K2MgSiS4 (I-42m); r²SCAN; conduction-band effective mass 0.61 m0